* wurtzite GaN with Sr on 12.5% of the cation sites and Ti on 12.5% of the cation sites, stress-free, one quasi-random Ga36Sr6Ti6N48 cell: LDA (remark: the same calculation in HSE06 missed its lab check) calculated band gap (counting any defect levels) 1.14 eV
* clean Cu(111), ordered monolayer of the phosphonic acid C6H2F5O3P (R-PO(OH)2 → RPO3H* + ½ H2, R = pentafluorophenyl), grafting density 3.64 molecules/nm², 2 per simulation cell: rev-vdW-DF2 (remark: this kind of calculation missed its lab check; such tilts were far too large) mean θ<sub>tilt</sub> (tail axis to surface normal) 28 degrees
* atomic C adlayer on Al/Rh-terminated RhAl(110), slab cell with a surface area of 1.01 nm²: rev-vdW-DF2 (remark: the surface itself rearranges; at best metastable in rev-vdW-DF2; lies above a mixture of thinner and denser layers in rev-vdW-DF2) Φ(θ = 8.9 nm⁻²) 4.91 eV, Δq<sub>Bader</sub> per adsorbate (mean, negative for electron gain) at 8.9 nm⁻² -1.30 e
* gas-phase dissociative ionization e⁻ + CF3C≡CH → CF3⁺ + C2H + 2 e⁻, parent molecule: 3,3,3-trifluoropropyne: CCSD(T)//ωB97X-D3(BJ) reaction threshold energy from thermochemistry at 0 K 14.39 eV
* Ir(CH3C(O)CHC(CH2)O)(acac) adsorbed on Al/Ir-terminated IrAl(110), acac: acetylacetonate: RPBE//rev-vdW-DF2 (remark: the same calculation in rev-vdW-DF2 missed its lab check) ΔE<sub>form</sub> (ref. Ir(s), CH<sub>4</sub>(g), H<sub>2</sub>O(g), H<sub>2</sub>(g)) 13.90 eV
* the reaction CH3C(CH2)(CH3)NH2* + O* → CH3C(CH)(CH3)NH2* + OH* on Ru(0001): r2SCAN+rVV10//rev-vdW-DF2 (remark: the same calculation in rev-vdW-DF2 missed its lab check) activation barrier from reactants adsorbed at infinite separation 1.45 eV
* the reaction Co(CH2CCH2)(CO)2* → Co(CO)2* + CH2CCH2* on Co(0001): r2SCAN+rVV10//rev-vdW-DF2 (remark: this method puts whole depositions too far uphill; its magnetic state may differ from rev-vdW-DF2's; the program warned about an electronic state) reaction energy relative to isolated adsorbed species, without coadsorbate interactions 0.21 eV
* the gas-phase dissociative electron attachment e⁻ + RuH2(PF3)4 → RuH(PF3)4⁻ + H: B2GP-PLYP-D3(BJ)//ωB97X-D3(BJ) (remark: not checked against measurements) reaction threshold energy from thermochemistry at 0 K -0.54 eV